Within hybrid DFT (HSE06), a neutral Ru vacancy (12-fold site) in YRu6P4 in P-6m2 (33-atom cell) (remark: doubtful: the average over energy may be far from the value at the Fermi level itself, and can even change the other way) is found to have a mean density of states in a window of roughly ±0.4 eV centred on E_F of 0.340 states/eV per atom.
A neutral Sn self-interstitial in Ca2MgPt4Sn3 in P-4m2 (calculated in a cell of 30 atoms) was studied in HSE12s, where its mean density of states in a window of roughly ±0.4 eV centred on E_F equals 0.354 states/eV per atom.